Calculated properties

| formula | space group | theory | remark | E_form [eV atom⁻¹] |
|---|---|---|---|---|
| aluminum copper silver oxide Al₂CuAgO₄ | P6̄m2, No. 187 | r2SCAN | - | -2.3 |
| PbAs | P-3m1 | HSE06 | doubtful: it includes the strain energy of another functional's geometry | 0.2 |
| HfPt₂S₃Se₃ | P3m1, No. 156 | HSE06+D3(BJ) | doubtful: it includes the strain energy of another functional's geometry | -0.8 |
| cubic perovskite CsF₃Zn | - | r2SCAN | - | -2.8 |
| ordered HgS₀.₂₅Te₀.₇₅ | P3m1, No. 156 | WC | doubtful: it includes the strain energy of another functional's geometry | -0.1 |
| lanthanum scandium bismuth sulfide La₂Sc₄Bi₂S | Cm, No. 8 | HSE06 | doubtful: it includes the strain energy of another functional's geometry | -0.9 |
| zinc tungsten selenide ZnWSe₄ | P2/c, No. 13 | PBEsol | - | -0.2 |
| silver aluminum sulfide AgAl₂S₄ | P4̄2m, No. 111 | MACE-MPA-0 (machine-learned potential) | - | -0.7 |